First-principles data

With GGA-PBEsol, we obtain for CoCu<sub>4</sub>PdZn<sub>6</sub> (I4/mmm, no. 139) a cell volume per atom of 12 Å³/atom.
Calculations on CdGe<sub>2</sub>O<sub>5</sub> (P-1, no. 2) with r2SCAN+rVV10 (remark: doubtful) yield a harmonic average of the effective mass of holes over crystal directions of 4.165 m_e.